First-principles data

Task: estimate the r²SCAN result for Zr2Au3Al (space group Fmmm).
Answer: Zr 4d orbital occupancy per atom 3.2, DOS-weighted average of E − E_F over occupied Zr 4d states -2.35 eV, Au 5d orbital occupancy per atom 9.5, DOS-weighted average of E − E_F over occupied Au 5d states -5.34 eV, Al 3p orbital occupancy per atom 2.6 and DOS-weighted average of E − E_F over occupied Al 3p states -3.40 eV

Task: estimate the r²SCAN result for Sr3LaRh8 (space group R3m).
Answer: La 5d orbital occupancy per atom 2.3, DOS-weighted average of E − E_F over occupied La 5d states -2.28 eV, La 4f orbital occupancy per atom 0.2, DOS-weighted average of E − E_F over occupied La 4f states -1.50 eV, Rh 4d orbital occupancy per atom 8.4 and DOS-weighted average of E − E_F over occupied Rh 4d states -1.98 eV

Task: estimate the r²SCAN result for AgSn2(PO4)3 (space group R-3c).
Answer: P 3p orbital occupancy per atom 1.0, normalized first moment of the occupied P 3p projected density of states about the VBM -6.02 eV, O 2p orbital occupancy per atom 5.1 and normalized first moment of the occupied O 2p projected density of states about the VBM -3.72 eV

Task: estimate the r2SCAN+rVV10 result for C16H14N2O4Pb (space group #15).
Answer: Pb 6p orbital occupancy per atom 1.0, normalized first moment of the occupied Pb 6p projected density of states about the VBM -3.17 eV, C 2p orbital occupancy per atom 2.6, normalized first moment of the occupied C 2p projected density of states about the VBM -5.39 eV, O 2p orbital occupancy per atom 4.7 and normalized first moment of the occupied O 2p projected density of states about the VBM -3.10 eV

Task: estimate the r²SCAN result for AgAuSe (space group #12).
Answer: Ag 4d orbital occupancy per atom 9.9, DOS-weighted average of E − E_F over occupied Ag 4d states -4.06 eV, Au 5d orbital occupancy per atom 9.6, DOS-weighted average of E − E_F over occupied Au 5d states -3.94 eV, Se 4p orbital occupancy per atom 4.6 and DOS-weighted average of E − E_F over occupied Se 4p states -3.15 eV

Task: estimate the r²SCAN result for delta-TiH2.
Answer: Ti 3d orbital occupancy per atom 3.0, DOS-weighted average of E − E_F over occupied Ti 3d states -2.84 eV, H 1s orbital occupancy per atom 1.2 and DOS-weighted average of E − E_F over occupied H 1s states -6.54 eV

Q: What does r²SCAN give for Ta6AlGe (space group #200)?
A: The Ge 4p orbital occupancy per atom is 3.0 and the DOS-weighted average of E − E_F over occupied Ge 4p states is -3.69 eV.

Task: estimate the r2SCAN+rVV10 result for CsAg2BrCl2 (space group P21/m).
Answer: Cl 3p orbital occupancy per atom 5.7 and normalized first moment of the occupied Cl 3p projected density of states about the VBM -1.88 eV

Q: What does r²SCAN give for LaAu7Ga5 (space group #44)?
A: The La 5d orbital occupancy per atom is 2.3, the DOS-weighted average of E − E_F over occupied La 5d states is -3.27 eV, the La 4f orbital occupancy per atom is 0.2, the DOS-weighted average of E − E_F over occupied La 4f states is -2.83 eV, the Au 5d orbital occupancy per atom is 9.6 and the DOS-weighted average of E − E_F over occupied Au 5d states is -5.02 eV.

Q: What does r2SCAN+rVV10 give for HgAs2Cl6 (space group C2/c)?
A: The Cl 3p orbital occupancy per atom is 5.3 and the DOS-weighted average of E − E_F over occupied Cl 3p states is -4.93 eV.

Q: What does r²SCAN give for YCo2Si2 (space group #139)?
A: The Y 4d orbital occupancy per atom is 2.3, the DOS-weighted average of E − E_F over occupied Y 4d states is -3.07 eV, the Co 3d orbital occupancy per atom is 8.0, the DOS-weighted average of E − E_F over occupied Co 3d states is -2.18 eV, the Si 3p orbital occupancy per atom is 3.0 and the DOS-weighted average of E − E_F over occupied Si 3p states is -3.78 eV.

Q: What does r²SCAN give for Hf3Pd12Ag (space group #123)?
A: The Hf 5d orbital occupancy per atom is 2.7, the DOS-weighted average of E − E_F over occupied Hf 5d states is -3.25 eV, the Pd 4d orbital occupancy per atom is 9.3, the DOS-weighted average of E − E_F over occupied Pd 4d states is -2.94 eV, the Ag 4d orbital occupancy per atom is 9.8 and the DOS-weighted average of E − E_F over occupied Ag 4d states is -4.11 eV.

Q: What does r2SCAN+rVV10 give for C16H12Cl2O3 (space group #9)?
A: The C 2p orbital occupancy per atom is 2.7, the normalized first moment of the occupied C 2p projected density of states about the VBM is -4.90 eV, the H 1s orbital occupancy per atom is 0.7, the normalized first moment of the occupied H 1s projected density of states about the VBM is -5.66 eV, the O 2p orbital occupancy per atom is 4.6 and the normalized first moment of the occupied O 2p projected density of states about the VBM is -3.47 eV.

Q: What does r2SCAN+rVV10 give for InZrSe2 (space group #12)?
A: The In 5s orbital occupancy per atom is 1.6, the DOS-weighted average of E − E_F over occupied In 5s states is -4.34 eV, the In 5p orbital occupancy per atom is 1.3, the Zr 4d orbital occupancy per atom is 2.8, the Se 4p orbital occupancy per atom is 4.5 and the DOS-weighted average of E − E_F over occupied Se 4p states is -3.72 eV.

Q: What does r²SCAN give for Ca2Pt4GaAl3 (space group #115)?
A: The Pt 5d orbital occupancy per atom is 9.1, the DOS-weighted average of E − E_F over occupied Pt 5d states is -3.92 eV, the Ga 4s orbital occupancy per atom is 1.2, the DOS-weighted average of E − E_F over occupied Ga 4s states is -6.89 eV, the Ga 4p orbital occupancy per atom is 2.3 and the DOS-weighted average of E − E_F over occupied Ga 4p states is -3.67 eV.

Task: estimate the r²SCAN result for Cu4(NH3)(CN2)2 (space group P63mc).
Answer: H 1s orbital occupancy per atom 0.4 and normalized first moment of the occupied H 1s projected density of states about the VBM -8.95 eV